We ran rev-vdW-DF2 on phosphorus occupying one sulfur site in a single layer of 2H-MoS2 in vacuum with both in-plane lattice constants reduced by 2% and found that its most stable charge with Fermi level in mid gap is -1 e.
When an O vacancy complexed with a H interstitial defect in cubic Sc2O3 (charge -1, C1 symmetry, local vibrational mode: the 3rd highest of 3) is calculated with r2SCAN, the harmonic wavenumber is 762 cm-1 and the harmonic wavenumber (80-site cell, one k-point) is 743 cm-1.
When layered hexagonal (held flat) Zn0.67Mg0.33O with In on 12.5% of the cation sites and compensating vacancies on 6.25% of the cation sites (stress-free, one quasi-random Zn23Mg16In6O48 cell) is calculated with r2SCAN+rVV10, the volume per cation site is 23.05 Å³ and the c/a ratio is 1.254.
We ran r2SCAN+rVV10 on the band of the symmetric Si-C stretch of CH3 bonded to Si (one mode per cell) on amorphous SiO2 with 4.1 Si-CH3 per nm² (supercell cross-section 1.5 nm²) (remark: such values missed their lab check in r2SCAN+rVV10; one small patch, and a learned potential made the glass; less sure, as it couples to atoms that were held) and found that its harmonic wavenumber is 695 cm-1 and its harmonic wavenumber with D in place of H is 595 cm-1.
When the aqueous oxidation of the Si-Sb bond of SiH2(OH)-SbH2 (a cluster model of antimony-doped silicon) by peracetic acid with HF (concerted oxidation pathway, 3 extra explicit waters, 1 mol L⁻¹ pre-associated etchant) is calculated with ωB97M-V/C-PCM//B3LYP-D4 (remark: this method missed its lab check; the change with temperature is unreliable), the log10 of the Eyring rate per bond in s⁻¹ (80 °C, 1 mol/L of preassociated etchant) is -0.8.
When an O atom (bonded to 1 Ga and 3 Zn; 2.75 Å from the defect) at an O vacancy with one H 2.2 Å away (charge -1; as H on metal; the missing O was bonded to 1 Ga and 3 Zn; the metals nearest to the vacant site are Ga at 1.5 Å, Zn at 1.7 Å, Zn at 1.8 Å, Zn at 2.0 Å and Ga at 3.3 Å) in amorphous Ga-Zn oxide (Ga:Zn = 1:1) is calculated with LAK on r2SCAN geometries (remark: such values missed their lab check; a learned potential made the glass; metals trap two of the electrons), the quadrupole coupling C_Q of ¹⁷O is 2.07 MHz.
When the reaction Ir(CH2CHCH2)(CO)3* → Ir(CO)3* + CH2CHCH2* on Ir(211) precovered with 2.2 CH2CHCH2 per nm² (1.82 nm² cell) is calculated with harmonic transition-state theory on RPBE//rev-vdW-DF2 (remark: it may split as it lands; only an estimate, as no saddle converged; may be too fast, as any rise to the separated fragments isn't counted), the log10 of the forward rate constant in s⁻¹ (200 °C) is 7.3, the log10 of the forward rate constant in s⁻¹ (300 °C) is 8.3 and the log10 of the forward rate constant in s⁻¹ (400 °C) is 9.0.
We ran PBEsol on a single Cu adatom at a triangular-microfacet step edge (B step) on the (0001) face of Zr and found that its distance to the nearest Zr atom (at the step's foot) is 2.60 Å and its magnitude of its Hirshfeld spin moment (at the step's foot) is 0.00 μB.